Calculated properties

r2SCAN+rVV10//rev-vdW-DF2 run on reaction Co(tmeda)Cl2(g) + 3 SiH3CH3(g) → CoSi2(s) + tmeda(g) + SiCl2(g) + 3/2 C2H2(g) + 15/2 H2(g), tmeda: tetramethylethylenediamine (remark: this method missed its lab check, putting depositions too far uphill) finished: reaction energy without zero-point or thermal corrections = 6.53 eV, ΔG_rxn (200 °C, each gas at 1 bar) = 1.66 eV, ΔG_rxn (300 °C, each gas at 1 bar) = 0.84 eV, ΔG_rxn (400 °C, each gas at 1 bar) = 0.00 eV
r2SCAN+rVV10 run on amorphous TeO2, reaction Te-O + H2O → Te-OH + H-O of one molecule with one Te-O bond, at one 1.86 Å bond picked as typical, with the attacked Te bonded to 4 O, and the leaving O to 2 Te at an angle of 156° to the bond, in the product (remark: a learned potential made the glass) finished: net Bader charge of the tellurium atom under attack = 2.40 e, QTAIM charge of the leaving O atom = -1.26 e, Bader charge on the O atom of the molecule = -1.24 e, Bader effective charge of the H atom that undergoes transfer = 0.63 e
PBEsol at r2SCAN's lattice run on 4H-silicon carbide, magnesium–arsenic complex (Mg_Si–As_Si), 4H polytype, charge -1, C1 symmetry, local vibrational mode: the 3rd highest of 5, mostly of atoms other than the defect's Mg, in a phonon gap (remark: its lab check passed, but had no case like this; the structure may be metastable in r2SCAN) finished: harmonic wavenumber ν̃ = 692 1/cm
r2SCAN with a full core hole run on amorphous InZnO_x (In/Zn = 1/2), O atom (neighbours Zn at 2.01 Å (which has 4 O), Zn at 2.03 Å (4 O), In at 2.21 Å (6 O), In at 2.23 Å (5 O)), undefected host, quenched structure no. 2, broadening width 1 eV, energies corrected to reproduce the experimental peak in ZnO (remark: such values missed their lab check; a learned potential made the glass) finished: leading-edge position of the O K-edge XAS at σ_abs = 0.25 Mb = 531.34 eV, O K-edge XAS centroid (528–548 eV) = 538.51 eV, O K-edge XAS peak position (1st of 3 peaks) = 532.6 eV, energy of the 2nd of 3 peaks in the O K-edge XANES = 538.3 eV, O K-edge XANES peak position (peak 3 of 3) = 544.0 eV
HSE06 ΔSCF on r2SCAN+rVV10 geometries run on β-Si3N4(0001) slab terminated by 6.0 NH2 and 6.0 NH per square nanometer of surface, N atom (in C8H20N3W; bonded to 2 H and W) of the adsorbed product of the step N-W(NtBu)2(NMe2)* + NH3 → N-W(NtBu)2(NH2)* + HNMe2 (earlier: W(NtBu)2(NMe2)2 binds at N-H and loses NMe2 as HNMe2), adsorbate coverage of 0.67 per nm² (remark: not checked against measurements; the product may have lower forms) finished: N 1s binding energy shift relative to N bonded to 3 H in gas-phase NH3 = -2.92 eV
ωB97M-V/C-PCM//B3LYP-D4 run on reaction of the F⁻ anion with SiF3–Ge(SiH3)3 (model compound for SiGe) that cleaves the Si–Ge linkage in water, 3 extra explicit H2O, [etchant] = 1 M, associative pathway (remark: this method missed its lab check; the change with temperature is unreliable; rough, as its top isn't a saddle; ωB97M-V's barriers for Ge and SiGe are far above those from measured etch rates) finished: per-bond log10 TST rate (rate in s⁻¹) for 1 M etchant at T = 80 °C = 6.0
PBEsol on r2SCAN+rVV10 geometries run on perovskite SrHfO3 with 1 Zn for Hf and 2 Ta for Hf in 8 formula units, lowest arrangement found, stress-free, space group P-1, pseudocubic axes a ≤ b ≤ c (remark: not checked against measurements) finished: mean Born dynamical charge of tantalum in the a direction = 6.92 e, site-averaged b-axis Born effective charge of tantalum = 6.61 e, avg. Ta Born effective charge (BEC, cc component) = 6.61 e, mean Born dynamical charge of hafnium in the a direction = 5.79 e, site-averaged b-axis Born effective charge of hafnium = 5.81 e, avg. Hf Born effective charge (BEC, cc component) = 5.80 e
HSE06 run on rutile tin dioxide (space group P4_2/mnm), tantalum–gallium complex (Ta_Sn–Ga_Sn), ground-state configuration in each charge state (remark: not checked against measurements) finished: lowest eigenvalue of the elastic dipole tensor in charge state 0 (positive for lattice expansion) = -11.9 eV, middle principal value of the elastic dipole tensor P_ij at q = 0 (positive = expands the crystal) = -10.2 eV, elastic dipole tensor, max. principal value (q = 0, > 0 for expansion) = -5.2 eV
HSE06 on r2SCAN geometries run on GaP:Se (F-43m, N_Se = 7.7×10²⁰ cm⁻³, 3.12% of P sites), non-SOC calculation, ordered array of neutral impurities, host at its undoped r2SCAN lattice constants (remark: this method missed its lab check) finished: optical effective mass of the undoped host in the rigid-band approximation at the same electron concentration = 0.420 m_e, bare plasma energy for the same number of electrons in the rigid bands of the undoped host = 1.59 eV
r2SCAN run on amorphous phase of In-Ga-Zn-O with 1:1:2 cation stoichiometry, O atom (bonded to 1 In, 1 Ga and 2 Zn; 3.69 Å from the defect) at interstitial H (charge +1; as a hydroxyl; nearest metals In at 2.7 Å, In at 2.8 Å, Zn at 2.9 Å, Zn at 2.9 Å and Ga at 3.1 Å) (remark: such values missed their lab check; a learned potential made the glass) finished: ¹⁷O NMR quadrupolar coupling parameter C_Q = 1.99 MHz, asymmetry parameter η of the electric field gradient tensor = 0.65
HSE06 on r2SCAN+rVV10 geometries run on La-doped m-HfO2 (P21/c), 12.5 cat% La, with 3.12% compensating O vacancies, in-plane lattice fixed to the polar phase's (001) plane at 0% biaxial strain, most stable orientation of this phase, one Hf28La4O62 special quasirandom structure (remark: not checked against measurements) finished: ΔE vs. polar Pca21 film = -17.8 meV per formula unit
r2SCAN+rVV10 run on glassy Hf2Si2O5N2, reaction Hf-O + H2 → Hf-H + H-O of one molecule with one Hf-O bond, for one typical 2.17 Å bond joining the target Hf (neighbors: 6 O, 1 N) to the leaving O (neighbors: 1 Si, 2 Hf, angles to this bond 98° and 121°) (remark: this method missed its lab check on reaction energies; a learned potential made the glass; other bonds change too; the search is unsure in glasses with a metal; the attacked bond doesn't fully break) finished: ΔG_r (T = 25 °C, p_i = 1 bar for every gas) = 2.31 eV, ΔG_r (T = 400 °C, p_i = 1 bar for every gas) = 2.82 eV, ΔG_r (T = 900 °C, p_i = 1 bar for every gas) = 3.51 eV
r2SCAN with half a core hole run on amorphous In-Zn oxide (In:Zn = 5:1), O atom (neighbours In at 2.09 Å (which has 4 O), In at 2.13 Å (4 O), In at 2.26 Å (6 O), In at 2.34 Å (6 O); 2.61 Å from the defect) at an O vacancy (charge +2; the missing O was bonded to 3 In and 1 Zn; nearest metals Zn at 2.5 Å, In at 2.6 Å, In at 2.7 Å, In at 2.7 Å and In at 3.0 Å), 1 eV broadening, energy scale calibrated to ZnO's measured peak (remark: not checked against measurements; a learned potential made the glass) finished: O K-edge XAS peak cross-section (1st of 2 peaks) = 1.16 Mb, O K-edge XAS peak cross-section (peak 2 of 2) = 0.93 Mb
HSE06 run on rhombohedral lithium niobate (space group R3c), cadmium on the lithium site (Cd_Li) (remark: a further charge may be stable; this method missed its lab check) finished: upper limit of the stable charge-state range = 1 e, lowest stable net charge = 0.00 e
PBEsol run on Pca21-phase HfO2 doped with 6.25% Y and 6.25% Gd (cation-site basis) and containing 3.12% compensating O vacancies (O-site basis), unstressed, a single quasi-random Hf28Y2Gd2O62 supercell, uniform P reversal in which polar and spacer layers trade places (remark: not checked against measurements) finished: ΔE_sw (switching barrier) = 44.8 meV per formula unit, energy of the polarization-reversed state with respect to the starting state, for a fixed dopant arrangement = 39.2 meV per formula unit, ½ΔP on switching, c-axis component = 42.6 μC/cm2
HISS run on a regular Si-Si bond with added F near the interface of SiO2 on relaxed Si0.25Ge0.75(001), 0.7 Å into the Si0.25Ge0.75 from interface 2 (remark: one site in one model; the passivant doesn't stay bonded at the defect; the defect moves or rebonds away from this site; the same calculation in HSE06 missed its lab check) finished: ε(+1/-1) − E_VBM, Si0.25Ge0.75 = 0.39 eV